monoclinic Sr₂CuAtO₆ in C2/m by r²SCAN -> sizes of spin moments (with spin-orbit coupling, Cu) 0.60 μB
monoclinic Na₃Np₂MoN₆ in C2/m by r²SCAN -> sizes of spin moments (with spin-orbit coupling, Np) 1.67 μB, sizes of spin moments (with spin-orbit coupling, Mo) 0.89 μB
orthorhombic Y₂UN₃ in Immm by r²SCAN -> sizes of spin moments (with spin-orbit coupling, U) 1.34 μB
CsTl2WCl8 in P2/m by r²SCAN+U+rVV10 -> sizes of spin moments (with spin-orbit coupling, W) 0.67 μB
Tl2AgCuCl6 in I4/mmm by r²SCAN+U+rVV10 -> sizes of spin moments (with spin-orbit coupling, Cu) 0.32 μB
tetragonal Cr₂CoIr in I4/mmm by r²SCAN -> sizes of spin moments (with spin-orbit coupling, Cr) 2.62 μB, sizes of spin moments (with spin-orbit coupling, Co) 1.46 μB, sizes of spin moments (with spin-orbit coupling, Ir) 0.15 μB
cubic Fr₂KZnF₆ in Fm-3m by r²SCAN -> sizes of spin moments (with spin-orbit coupling, Zn) 0.27 μB, net spin moment (with spin-orbit coupling) 1.00 μB per formula unit
tetragonal Np₂Rh₂In in P4/mbm by r²SCAN -> sizes of spin moments (with spin-orbit coupling, Np) 3.21 μB
UCoSiC in P4/nmm by r²SCAN -> sizes of spin moments (with spin-orbit coupling, U) 1.13 μB
CdCr2SnO6 in R3 by r²SCAN+U -> sizes of spin moments (with spin-orbit coupling, Cr) 2.44 μB
monoclinic Ni₃Pt in C2/m by r²SCAN -> sizes of spin moments (with spin-orbit coupling, Pt) 0.28 μB, net spin moment (with spin-orbit coupling) 2.58 μB per formula unit
orthorhombic HfCoRhPt in Pmmm by r²SCAN -> sizes of spin moments (with spin-orbit coupling, Co) 1.78 μB, sizes of spin moments (with spin-orbit coupling, Rh) 0.28 μB, net spin moment (with spin-orbit coupling) 1.72 μB per formula unit
monoclinic FeAgSb₆ in C2/m by r²SCAN+rVV10 -> sizes of spin moments (with spin-orbit coupling, Fe) 0.80 μB, net spin moment (with spin-orbit coupling) 0.68 μB per formula unit
CaIrO3 in P6322 by r²SCAN -> sizes of spin moments (with spin-orbit coupling, Ir) 0.00 μB, net spin moment (with spin-orbit coupling) 0.00 μB per formula unit
triclinic KPu(SO₄)₂ in P-1 by r²SCAN+U -> sizes of spin moments (with spin-orbit coupling, Pu) 4.37 μB, net spin moment (with spin-orbit coupling) 4.85 μB per formula unit
monoclinic Tl₂CuHgCl₆ in C2/m by r²SCAN+rVV10 -> sizes of spin moments (with spin-orbit coupling, Cu) 0.55 μB